Calculated properties

InGaZnO4 in a low-density amorphous state at 4.75 g/cm³, Ga atom (bonded to 4 O; 2.86 Å from the defect) at interstitial H (charge -1; as a hydroxyl; nearest metals Ga at 2.5 Å, Zn at 2.5 Å, Ga at 2.9 Å, Zn at 2.9 Å and Zn at 3.2 Å); DFT-r2SCAN (remark: not checked against measurements; a learned potential made the glass; metals trap two of the electrons, and in HSE06 such forms are almost never as stable as charge +1; includes a lasting rearrangement of the glass; without the cell's charged background, about 0.2 eV higher per unit of positive charge; with the core hole its sign may differ); initial-state chemical shift of the Ga 1s binding energy from its mean in the defect-free film -0.17 eV; ΔE_B(Ga 1s, initial state) with respect to the same site in the defect-free cell -0.32 eV
amorphous mixed oxide of indium, gallium and zinc in the atomic proportions 5:1:6, Ga atom (bonded to 4 O; 3.36 Å from the defect) at interstitial H (charge +1; as a hydroxyl; nearest metals Zn at 2.6 Å, Ga at 2.7 Å, Zn at 2.8 Å, Zn at 2.8 Å and In at 2.9 Å); DFT-r2SCAN (remark: not checked against measurements; a learned potential made the glass; without the cell's charged background, about 0.2 eV higher per unit of positive charge; with the core hole its sign may differ); initial-state chemical shift of the Ga 1s binding energy from its mean in the defect-free film 0.27 eV; ΔE_B(Ga 1s, initial state) with respect to the same site in the defect-free cell 0.27 eV
amorphous Ga2O3, Ga atom (bonded to 4 O; 3.74 Å from the defect) at an O vacancy (charge 0; the missing O was bonded to 3 Ga; nearest metals Ga at 1.5 Å, Ga at 1.6 Å, Ga at 2.2 Å, Ga at 3.4 Å and Ga at 3.5 Å); DFT-r2SCAN (remark: not checked against measurements; a learned potential made the glass; with the core hole its sign may differ); initial-state chemical shift of the Ga 1s binding energy from its mean in the defect-free film -0.14 eV; ΔE_B(Ga 1s, initial state) with respect to the same site in the defect-free cell -0.21 eV
amorphous mixed oxide of indium, gallium and zinc in the atomic proportions 5:1:3, Ga atom (neighbours O at 1.84, 1.85, 1.85 and 1.90 Å; nearest metal Zn at 2.99 Å), melt-quench model no. 4, without defects; DFT-r2SCAN (remark: not checked against measurements; a learned potential made the glass); initial-state chemical shift of the Ga 1s binding energy from its mean in the defect-free film -0.12 eV
amorphous In-Ga oxide (In:Ga = 1:1), Ga atom (bonded to 5 O; 3.22 Å from the defect) at an O vacancy holding two H (charge 0; as two H on metals; the missing O was bonded to 1 In and 2 Ga; nearest metals Ga at 1.9 Å, Ga at 2.0 Å, In at 2.2 Å, In at 3.2 Å and Ga at 3.2 Å); DFT-r2SCAN (remark: not checked against measurements; a learned potential made the glass; with the core hole its sign may differ); initial-state chemical shift of the Ga 1s binding energy from its mean in the defect-free film 0.13 eV; ΔE_B(Ga 1s, initial state) with respect to the same site in the defect-free cell -0.01 eV
amorphous In-Ga-Zn oxide (In:Ga:Zn = 2:1:2), Ga atom (bonded to 4 O; 3.70 Å from the defect) at interstitial H (charge -1; as H on metal; nearest metals Ga at 1.7 Å, In at 1.9 Å, In at 3.0 Å, Ga at 3.0 Å and In at 3.2 Å); DFT-r2SCAN (remark: not checked against measurements; a learned potential made the glass; usually not the lowest form at this charge; without the cell's charged background, about 0.2 eV higher per unit of positive charge; with the core hole its sign may differ); initial-state chemical shift of the Ga 1s binding energy from its mean in the defect-free film -0.29 eV; ΔE_B(Ga 1s, initial state) with respect to the same site in the defect-free cell 0.01 eV
amorphous In-Ga-Zn oxide (In:Ga:Zn = 1:3:2), Ga atom (bonded to 4 O; 3.64 Å from the defect) at an O vacancy (charge 0; the missing O was bonded to 2 In, 1 Ga and 1 Zn; nearest metals In at 1.8 Å, In at 1.9 Å, Ga at 2.2 Å, Zn at 2.5 Å and Ga at 3.6 Å); DFT-r2SCAN (remark: not checked against measurements; a learned potential made the glass; with the core hole its sign may differ); initial-state chemical shift of the Ga 1s binding energy from its mean in the defect-free film 0.15 eV; ΔE_B(Ga 1s, initial state) with respect to the same site in the defect-free cell -0.03 eV
amorphous mixed oxide of indium, gallium and zinc in the atomic proportions 1:4:1, Ga atom (bonded to 4 O; 2.58 Å from the defect) at interstitial H (charge +1; as a hydroxyl; nearest metals Ga at 2.4 Å, Ga at 2.6 Å, In at 2.6 Å, Ga at 2.8 Å and Ga at 2.9 Å); DFT-r2SCAN (remark: not checked against measurements; a learned potential made the glass; includes a lasting rearrangement of the glass; without the cell's charged background, about 0.2 eV higher per unit of positive charge; with the core hole its sign may differ); initial-state chemical shift of the Ga 1s binding energy from its mean in the defect-free film 0.02 eV; ΔE_B(Ga 1s, initial state) with respect to the same site in the defect-free cell 0.13 eV